DFT results

MnCoNiGe (space group F-43m) | DFT (r2SCAN) | electronic DOS at the Fermi energy: 0.25 per eV per atom